Calculated properties

## In2Ga4AlSb7 [Imm2]
r2SCAN results
lattice constant a: 4.425 Å
lattice constant b: 31.03 Å
lattice constant c: 6.248 Å

## PbCdSn2Te4(010) slab [C2/m, no. 12], 11.1 Å thick
N12 results
calculated smallest direct gap: 0.419 eV

## NiCu3Al6 [P3m1, no. 156]
r2SCAN results
density of states within about 0.2 eV of the Fermi level: 0.248 states/eV per atom

## Pd2InO4 [C2/c, no. 15], gallium incorporated on the indium sublattice (Ga_{In}), 1/4 substitution
r2SCAN+rVV10 results
remark: doubtful: it includes the strain energy of another functional's geometry
substitution energy: 0.32 eV

## IrCo14Pt [P4/mmm, no. 123], neutral vacant cobalt site (Vac_{Co}) (site 1 of 5), 32-site supercell
r2SCAN results
density of states within about 0.4 eV of the Fermi level: 0.832 states/eV per atom
spin polarisation near the Fermi level: -65.75 %
net spin moment of the cell: 52.86 μB
largest spin moment on one atom: 1.989 μB

## Au5Zn2Al2 [C2/m], (010) surface, 8.7 Å film
r2SCAN results
surface energy: 0.85 J/m2

## CdGeO3(001) slab [C2/c, no. 15], 7.9 Å thick
PBEsol results
electron affinity: 5.57 eV

## Cd5STeSe3 [Cm, no. 8]
MACE-MPA-0 (machine-learned potential) results
highest zone-centre vibration of the computed cell: 196.3 cm⁻¹

## C15b MgPrNi4, neutral antisite magnesium on the nickel sublattice (Mg_{Ni}), 24-site supercell
mBEEF results
remark: doubtful: the cells may be in different spin or electronic states, so their differences needn't come from the stated change
density of states within about 0.4 eV of the Fermi level: 0.924 states/eV per atom
spin polarisation near the Fermi level: 56.51 %

## Ta3Cu2Al3 [P3m1]
PET-OMAD-S (machine-learned potential) results
lowest optical phonon at the zone centre (negative if imaginary): 83.12 cm⁻¹

## Li2GeF6 [P42/mnm], (001) surface, 8.8 Å film
HISS results
remark: doubtful: it includes the strain energy of another functional's geometry
surface energy: 0.28 J/m2

## Ru4FeAl5 [P4/mmm], (110) surface, 6.3 Å film
PBEsol results
net magnetic moment: 0.22 μB/atom